We ran HSE06 on substitutional Ru on the Sb site (Ru_Sb) in stibnite antimony sulfide in Pnma, orthorhombic (on the 4c site with 5 S neighbours at a mean 2.70 Å) (remark: this charge state isn't settled) and found that its d_NN(Ru–S) at q = +2 is 2.15 Å, its distance of the Ru atom from the lattice site, charge +2 is 0.51 Å, its d_NN(Ru–S) at q = +1 is 2.20 Å, its distance of the Ru atom from the lattice site, charge +1 is 0.40 Å, its d_NN(Ru–S) at q = 0 is 2.26 Å and its distance of the Ru atom from the lattice site, charge 0 is 0.32 Å.